DFT results

V_O+2H complex in a-InZnO (In:Zn = 1:3), EF = CBM, chemical-potential references ½O2, ½H2
functional: DD-PBE0
remark: a learned potential made the glass; not checked against measurements
standard deviation of the site-dependent formation energy for the charge state q = +2: 0.40 eV
standard deviation of the site-dependent formation energy for the charge state q = 0: 0.29 eV

an O vacancy holding two H in amorphous InGaZnO4 of low density (5.53 g/cm³), Fermi level at the conduction band minimum, against ½O2 and ½H2
functional: HSE06
remark: a learned potential made the glass; not checked against measurements
standard deviation of the site-dependent formation energy for the charge state q = +2: 0.41 eV
standard deviation of the site-dependent formation energy for the charge state q = 0: 0.44 eV

substitutional F at the O site in a-InGaZnO with In:Ga:Zn = 2:2:1, EF = CBM, chemical-potential references ½F2, ½O2
functional: r2SCAN
remark: a learned potential made the glass; not checked against measurements; some sites trap no further electrons; some of its traps are shallow in r2SCAN, and may ionise in a larger cell
standard deviation of the site-dependent formation energy for the charge state q = -1: 0.45 eV

interstitial H in amorphous In-Ga-O with an In/Ga atomic ratio of 1/2, EF = E_CBM, μ = ½E(H2)
functional: HSE06
remark: a learned potential made the glass; not checked against measurements
standard deviation of the site-dependent formation energy for the charge state q = +1: 0.28 eV
standard deviation σ of the site-resolved formation energies at charge -1 (hydridic H only at charge -1): 0.29 eV

vacant O site in amorphous In–Ga–Zn oxide (In:Ga:Zn = 3:2:1), EF = E_CBM, μ = ½E(O2)
functional: HSE06 (relaxed in HSE06)
remark: a learned potential made the glass; not checked against measurements; some of its traps are shallow in r2SCAN, and may ionise in a larger cell
standard deviation of the site-dependent formation energy for the charge state q = 0: 0.39 eV

substitutional Cl at the O site in a-InGaZnO with In:Ga:Zn = 3:1:1, EF = CBM, chemical-potential references ½Cl2, ½O2
functional: r2SCAN
remark: a learned potential made the glass; not checked against measurements; the sites that gave a value needn't be typical; some sites trap no further electrons; some of its traps are shallow in r2SCAN, and may ionise in a larger cell
standard deviation of the site-dependent formation energy for the charge state q = -1: 0.75 eV

V_O+2H complex in a-InZnO (In:Zn = 1:5), EF = CBM, chemical-potential references ½O2, ½H2
functional: HSE06 (relaxed in HSE06)
remark: a learned potential made the glass; not checked against measurements
standard deviation of the site-dependent formation energy for the charge state q = +2: 0.41 eV
standard deviation of the site-dependent formation energy for the charge state q = 0: 0.36 eV

vacant O site in amorphous In–Ga–Zn oxide (In:Ga:Zn = 4:1:1), EF = E_CBM, μ = ½E(O2)
functional: HISS
remark: a learned potential made the glass; not checked against measurements; some of its traps are shallow in r2SCAN, and may ionise in a larger cell
standard deviation of the site-dependent formation energy for the charge state q = 0: 0.31 eV